First-principles data

Crystal; Space group; Case; Theory; Closest carbon–phosphorus distance, charge state +1 [Å]; Magnitude of the C displacement from its lattice site for defect charge +1 [Å]; Closest carbon–phosphorus distance, charge state -1 [Å]; Magnitude of the C displacement from its lattice site for defect charge -1 [Å]
Ga3AlP4; P-43m; C incorporated on the Ga sublattice (C_Ga), chemically ordered alloy; HSE06; 1.97; 0.03; 1.82; 0.80